Simulation summary

Compound & Space group & Method & Remark & Result \\
\hline
Ni$_9$In$_2$GaN$_3$ & #164 & PET-OMat-S (machine-learned potential) & - & Voigt–Reuss–Hill shear modulus 55.75 GPa; Hill-averaged Young's modulus 151.5 GPa; elastic tensor component C$_{11}$ 249.3 GPa; elastic tensor component C$_{12}$ 136.4 GPa; elastic tensor component C$_{13}$ 150.0 GPa; elastic tensor component C$_{33}$ 234.8 GPa \\
Ti$_2$Pt$_3$ & #71 & PET-MAD-S 1.6 (machine-learned potential) & - & Voigt–Reuss–Hill shear modulus 73.96 GPa; Hill-averaged Young's modulus 195.6 GPa; Voigt-Reuss-Hill Poisson ratio ν$_{VRH}$ 0.323; v$_L$ (polycrystal) 4.388 km/s; transverse acoustic velocity v$_T$ in polycrystalline form 2.246 km/s; Debye temperature (elastic) 300.9 K \\
ZnAl$_2$Te$_4$ & #111 & DFT (LDA) & - & Voigt–Reuss–Hill shear modulus 23.42 GPa; Hill-averaged Young's modulus 59.19 GPa; elastic tensor component C$_{11}$ 60.97 GPa; elastic tensor component C$_{12}$ 35.36 GPa; elastic tensor component C$_{13}$ 30.22 GPa \\
tetragonal Pt$_2$Si & - & MACE-MPA-0 (machine-learned potential) & doubtful & Voigt–Reuss–Hill shear modulus 48.40 GPa; Hill-averaged Young's modulus 133.9 GPa; elastic tensor component C$_{11}$ 250.4 GPa; elastic tensor component C$_{12}$ 162.4 GPa; elastic tensor component C$_{44}$ 51.58 GPa; Voigt-Reuss-Hill Poisson ratio ν$_{VRH}$ 0.384 \\